monoclinic Ba₄IrI₂Br (P2/m); r2SCAN+rVV10; mean Bader charge (Ba) 1.19 e; mean Bader charge (Ir) -2.13 e; mean Bader charge (I) -0.87 e; mean Bader charge (Br) -0.88 e
Li2LaTcN4 (Pmn21); r2SCAN meta-GGA; mean electron effective mass 2.70 electron masses